First-principles data

Zr2CoNi2PdGe3 [Amm2] by DFT (PBEsol) (remark: doubtful: the cell and its end members may not have kept one structure) -> E_mix (ref. Zr2CoPd3Ge3 and Zr2CoNi3Ge3, both Amm2) -7.631 meV/atom
Zr2CoNiPd2Ge3 [Amm2] by PET-OMat-S (machine-learned potential) (remark: doubtful: the cell and its end members may not have kept one structure) -> E_mix (ref. Zr2CoPd3Ge3 and Zr2CoNi3Ge3, both Amm2) 18.10 meV/atom